Calculated properties

compound & space group & case & theory & result \\
\hline
PtPdAuCd & P2/m & +1.5% biaxial strain in the (001) plane & DFT-PBEsol & average DOS within approximately ±0.2 eV of the Fermi level 0.512 states/eV per atom; avg. Fermi velocity v$_{F}$ 5.702 10⁵ m/s; elastic strain energy 6.008 meV atom⁻¹; average in-plane normal stress (+ tensile, − compressive) 3.933 GPa \\
CsNiRhF$_{6}$ & Imma, no. 74 & - & PBE+U & largest atomic spin magnetic moment 1.830 μB \\